Calculated properties

* Bi3(O2)(PO4)3 (C2): r2SCAN computed electronic band gap Eg in the nonpolar reference state 3.05 eV
* orthorhombic HgZnO₂ (Pna2₁): r2SCAN computed electronic band gap Eg in the nonpolar reference state 0.51 eV
* orthorhombic Bi₄O₄Se₃ (Amm2): r2SCAN computed electronic band gap Eg in the nonpolar reference state 0.81 eV
* orthorhombic CaAlO(BO₃) (Ccc2): r2SCAN computed electronic band gap Eg in the nonpolar reference state 5.19 eV
* rhombohedral Mg₂GaSbO₆ (R3): r2SCAN computed electronic band gap Eg in the nonpolar reference state 3.35 eV
* SrNiO3 (P63mc): r2SCAN+U computed electronic band gap Eg in the nonpolar reference state 1.76 eV
* tetragonal Ba₄HfTi₃O₁₂ (I4mm): r2SCAN computed electronic band gap Eg in the nonpolar reference state 2.46 eV
* orthorhombic Ba₂YInSe₅ (Cmc2₁): r2SCAN+rVV10 computed electronic band gap Eg in the nonpolar reference state 0.26 eV